{"compound": "BaBC7", "space_group": "Amm2, #38", "method": "r2SCAN meta-GGA", "B0 [GPa]": 127}
{"compound": "Rb4HgGa12Sb6P4", "space_group": "I-43m, #217", "method": "r2SCAN meta-GGA", "B0 [GPa]": 53}
{"compound": "Y4CoSc3W4O24", "space_group": "P1", "method": "r²SCAN+rVV10", "B0 [GPa]": 139}
{"compound": "Na5Ca2N", "space_group": "R-3m, #166", "method": "r²SCAN+rVV10", "B0 [GPa]": 16}